Simulation summary

With PBEsol, we obtain for YSc2In3N6 (C2/m, no. 12) (remark: without LO-TO splitting) a highest optical phonon frequency at Γ of 552 cm^-1. Calculations on ordered InP0.8As0.2 (R3m, no. 160) with MACE-MPA-0 (machine-learned potential) (remark: without LO-TO splitting) yield a highest optical phonon frequency at Γ of 323 cm^-1. Calculations on MgSiAs2 (P3m1, no. 156) with PET-OMat-S (machine-learned potential) (remark: without LO-TO splitting) yield a highest optical phonon frequency at Γ of 403 cm^-1. With PET-OMat-S (machine-learned potential), we obtain for HfPdBi (I4mm) (remark: without LO-TO splitting) a highest optical phonon frequency at Γ of 149 cm^-1. With rev-vdW-DF2, we obtain for a sheet of rhombohedral graphite (C) (R-3m) (5 layers) (remark: without LO-TO splitting) a highest optical phonon frequency at Γ of 1566 cm^-1. With PET-OMat-S (machine-learned potential), we obtain for Ni2GeSi (Pmc21) (remark: without LO-TO splitting) a highest optical phonon frequency at Γ of 362 cm^-1. Calculations on WSiC2 (R3m) with PET-OMAD-S (machine-learned potential) (remark: without LO-TO splitting) yield a highest optical phonon frequency at Γ of 773 cm^-1. With MACE-MPA-0 (machine-learned potential), we obtain for ordered GaAs0.2Sb0.8 (Imm2, no. 44) (remark: without LO-TO splitting) a highest optical phonon frequency at Γ of 222 cm^-1. Calculations on CoAg (P-6m2, no. 187) with PBEsol (remark: without LO-TO splitting) yield a highest optical phonon frequency at Γ of 228 cm^-1. With PET-OMAD-S+D3(BJ) (machine-learned potential), we obtain for ordered In0.5Ga0.5Se0.5Te0.5 (Cm, no. 8) (remark: doubtful: it relaxed to a cell whose proportions differ from the given one's by over 8%; without LO-TO splitting) a highest optical phonon frequency at Γ of 234 cm^-1. Calculations on Ni3In2Sb2 (C2/m) with PBE (remark: without LO-TO splitting) yield a highest optical phonon frequency at Γ of 211 cm^-1. Calculations on CoPd3Ni2 (C2/m) with EAM (force field) (remark: without LO-TO splitting) yield a highest optical phonon frequency at Γ of 259 cm^-1.